First-principles data

[rSCAN] K1 Na1 O6 Ta2 [R3] (remark: doubtful: it includes the strain energy of another functional's geometry): energy of mixing ΔE_mix (reference states: NaTaO3 and KTaO3, both in space group R-3) = 15.05 meV/atom